Simulation summary

Formula & Case & Theory & Remark & Result \\
\hline
Si3N4(0001) (β phase, NH2: 6.0 nm⁻², NH: 6.0 nm⁻²) & B atom (in BCl2; bonded to 2 Cl, and to N of the surface) of the adsorbed product of the step N-H* + BCl3 → N-BCl2* + HCl, θ = 0.67 nm⁻² & HSE06 ΔSCF on r2SCAN+rVV10 geometries & its lab check passed, but had no case like this; the product may have lower forms; less sure, as electrons probably drifted into a level that the hole pulls down & E_B(B 1s) (adsorbate-free surface E_vac = 0, calibrated to one experimental line) 196.20 eV \\
hydroxylated α-Al2O3(0001), with 15.3 bridging OH per nm² & B atom (bonded to 3 F, and to O of the surface) of intact adsorbed BF3, coverage 0.73 per nm² & HSE06 ΔSCF on r2SCAN+rVV10 geometries & its lab check passed, but had no case like this & E_B(B 1s) (adsorbate-free surface E_vac = 0, calibrated to one experimental line) 198.64 eV \\
amorphous SiO2 surface at a coverage of 4.1 OH per nm² & B atom (bonded to 3 H, and to O of the surface) of intact adsorbed BH3, θ = 0.69 nm⁻² & HSE06 ΔSCF on r2SCAN+rVV10 geometries & its lab check passed, but had no case like this; one small patch, and a learned potential made the glass; the surface is metastable, as it has a lower form; at best metastable, as a reacted form is lower & E_B(B 1s) (adsorbate-free surface E_vac = 0, calibrated to one experimental line) 194.46 eV \\
clean Rh(111) & B atom (bonded to 3 C, and to 3 Rh of the surface) of intact adsorbed BMe3, θ = 1.01 nm⁻² & PBEsol ΔSCF on r2SCAN+rVV10 geometries & its lab check passed, but had no case like this & B 1s core-level binding energy relative to E_F (calibrated against one experimental peak) 188.99 eV \\
Ru(0001) slab with an ordered (2×2) overlayer of O adatoms in threefold hcp positions (¼ monolayer) & B atom (bonded to 3 Cl, and to Ru of the surface) of intact adsorbed BCl3, θ = 0.99 nm⁻² & r2SCAN ΔSCF on r2SCAN+rVV10 geometries & its lab check passed, but had no case like this; at best metastable, as a reacted form is lower & B 1s core-level binding energy relative to E_F (calibrated against one experimental peak) 190.91 eV \\
gaseous borane (BH3) & B atom (bonded to 3 H), isolated, in vacuum & HSE06 ΔSCF on r2SCAN+rVV10 geometries & - & B 1s binding energy (referenced to the vacuum level, calibrated to one measured line) 197.69 eV; B 1s CLS relative to B coordinated to 3 Cl in an isolated BCl3 molecule -2.29 eV \\
(111) surface of TiN with a full oxygen overlayer where the next nitrogen layer would lie and hydrogen on every third oxygen atom & B atom (bonded to 3 Cl, and to O of the surface) of intact adsorbed BCl3, θ = 1.08 nm⁻² & r2SCAN ΔSCF on r2SCAN+rVV10 geometries & its lab check passed, but had no case like this; an idealized termination & B 1s core-level binding energy relative to E_F (calibrated against one experimental peak) 193.07 eV \\
clean Cu(111) & B atom (bonded to 3 Br, and to 3 Cu of the surface) of intact adsorbed BBr3, θ = 1.14 nm⁻² & PBEsol ΔSCF on r2SCAN+rVV10 geometries & its lab check passed, but had no case like this; at best metastable, as a reacted form is lower & B 1s core-level binding energy relative to E_F (calibrated against one experimental peak) 191.59 eV \\
pristine (010) facet of Pnma NiSi (smallest lattice constant b) & B atom (bonded to 3 Cl, and to Si of the surface) of intact adsorbed BCl3, θ = 0.89 nm⁻² & PBEsol ΔSCF on r2SCAN+rVV10 geometries & its lab check passed, but had no case like this; the thin slab distorts; the surface is metastable, as it has a lower form; at best metastable, as a reacted form is lower & B 1s core-level binding energy relative to E_F (calibrated against one experimental peak) 191.49 eV \\
bare, unpassivated (110) NiAl & B atom (bonded to 3 Cl, and to Ni of the surface) of intact adsorbed BCl3, θ = 1.08 nm⁻² & PBEsol ΔSCF on r2SCAN+rVV10 geometries & its lab check passed, but had no case like this & B 1s core-level binding energy relative to E_F (calibrated against one experimental peak) 191.48 eV \\
hydroxylated monoclinic HfO2 (-111) facet with 2.3 terminal OH and 2.3 μ-OH groups per nm² & B atom (bonded to 3 F, and to O of the surface) of intact adsorbed BF3, θ = 0.76 nm⁻² & HSE06 ΔSCF on r2SCAN+rVV10 geometries & its lab check passed, but had no case like this & E_B(B 1s) (adsorbate-free surface E_vac = 0, calibrated to one experimental line) 199.44 eV \\
bare, unpassivated (110) RuAl & B atom (in BCl2; bonded to 2 Cl, and to 2 Ru of the surface) of reacted BCl3 (split into BCl2 (on Ru) and Cl (on Al and Ru)), θ = 1.00 nm⁻² & PBEsol ΔSCF on r2SCAN+rVV10 geometries & its lab check passed, but had no case like this; other products may be lower & B 1s core-level binding energy relative to E_F (calibrated against one experimental peak) 190.84 eV \\
clean W(110) & B atom (in BCl; bonded to Cl, and to 4 W of the surface) of reacted BCl3 (split into BCl (on W) and 2 × Cl (on W)), θ = 0.88 nm⁻² & r2SCAN ΔSCF on r2SCAN+rVV10 geometries & its lab check passed, but had no case like this; other products may be lower & B 1s core-level binding energy relative to E_F (calibrated against one experimental peak) 188.23 eV \\
(2×2)-O_fcc/Ir(111) at θ_O = 0.25 & B atom (bonded to 3 F, and to O of the surface) of intact adsorbed BF3, θ = 0.98 nm⁻² & RPBE ΔSCF on r2SCAN+rVV10 geometries & its lab check passed, but had no case like this; a bond of the surface opens & B 1s core-level binding energy relative to E_F (calibrated against one experimental peak) 192.59 eV \\
InGaZnO4 (amorphous, bare surface) & B atom (in BCl2; bonded to 2 Cl, and to O of the surface) of reacted BCl3 (split into BCl2 (on O and Zn) and Cl (on Ga)), θ = 0.86 nm⁻² & HSE06 ΔSCF on r2SCAN+rVV10 geometries & its lab check passed, but had no case like this; one small patch, and a learned potential made the glass; other products may be lower & E_B(B 1s) (adsorbate-free surface E_vac = 0, calibrated to one experimental line) 198.98 eV \\
gaseous diborane (B2H6) & B atom (bonded to 4 H and B; one of 2 alike), isolated, in vacuum & r2SCAN ΔSCF on r2SCAN+rVV10 geometries & - & B 1s binding energy (referenced to the vacuum level, calibrated to one measured line) 196.80 eV; B 1s CLS relative to B coordinated to 3 Cl in an isolated BCl3 molecule -3.18 eV; initial-state contribution to the B 1s core-level shift relative to B bonded to 3 Cl in gas-phase BCl3 -3.75 eV; B 1s core-level shift minus its initial-state part, relative to B bonded to 3 Cl in gas-phase BCl3 0.57 eV \\
clean Mo(110) & B atom (in B2H5; bonded to 3 H and B, and to 2 Mo of the surface) of reacted B2H6 (split into B2H5 (on Mo) and H (on Mo)), θ = 0.89 nm⁻² & RPBE ΔSCF on r2SCAN+rVV10 geometries & its lab check passed, but had no case like this; other products may be lower & B 1s core-level binding energy relative to E_F (calibrated against one experimental peak) 189.02 eV \\
bare Ge(100), with buckled dimers (p(2×2)) & B atom (in BCl2; bonded to 2 Cl, and to Ge of the surface) of reacted BCl3 (split into BCl2 (on Ge) and Cl (on Ge)), coverage 0.78 per nm² & HSE06 ΔSCF on r2SCAN+rVV10 geometries & its lab check passed, but had no case like this; other products may be lower; less sure, as electrons probably drifted into a level that the hole pulls down & E_B(B 1s) (adsorbate-free surface E_vac = 0, calibrated to one experimental line) 195.98 eV \\
clean CoSi2(111) with the surface stacking sequence Si/Co/Si & B atom (bonded to 3 Cl, and to Co of the surface) of intact adsorbed BCl3, θ = 0.91 nm⁻² & RPBE ΔSCF on r2SCAN+rVV10 geometries & its lab check passed, but had no case like this; at best metastable, as a reacted form is lower & B 1s core-level binding energy relative to E_F (calibrated against one experimental peak) 192.10 eV \\
gaseous boron tribromide (BBr3) & B atom (bonded to 3 Br), isolated molecule & r2SCAN ΔSCF on r2SCAN+rVV10 geometries & - & B 1s binding energy (referenced to the vacuum level, calibrated to one measured line) 199.28 eV; B 1s CLS relative to B coordinated to 3 Cl in an isolated BCl3 molecule -0.70 eV; initial-state contribution to the B 1s core-level shift relative to B bonded to 3 Cl in gas-phase BCl3 -0.08 eV; B 1s core-level shift minus its initial-state part, relative to B bonded to 3 Cl in gas-phase BCl3 -0.62 eV \\
amorphous HfO2 capacitor with TiN(001) electrodes and 5.2 excess O atoms per nm² & added B atom (bonded to 3 O at 1.36 to 1.42 Å; 2.4 Å into the amorphous HfO2 from the electrode's outer plane) at interstitial B (2.4 Å into the amorphous HfO2 from the electrode's outer plane) in a stack & PBEsol ΔSCF on r2SCAN geometries & atoms' shifts narrowly missed their lab check; one small model of the interface; the stack has a lower, rebuilt form; includes a wider rearrangement of the stack; the oxide's binding energies are probably too high & B 1s core-level binding energy referenced to E_F and calibrated against one experimental peak 192.21 eV \\
clean (001) face of TiSi2 in the C54 structure & B atom (bonded to 4 H and B) of intact adsorbed B2H6, θ = 0.64 nm⁻² & PBEsol ΔSCF on r2SCAN+rVV10 geometries & its lab check passed, but had no case like this; the thin slab distorts; the surface is metastable, as it has a lower form; at best metastable, as a reacted form is lower; a charge-transfer final state, so the main line may lie higher & B 1s core-level binding energy relative to E_F (calibrated against one experimental peak) 189.61 eV \\